Simulation summary

spinel MnO₄Rh₂ by r2SCAN -> V/N 11.4 A^3/atom
Rb2Ba2O3 (C2/m) by r2SCAN -> V/N 25.9 A^3/atom
defect chalcopyrite zinc gallium telluride by r2SCAN+rVV10 -> V/N 30.1 A^3/atom
Ba₂SiTe₄ (P2₁/m) by r2SCAN+rVV10 -> V/N 37.1 A^3/atom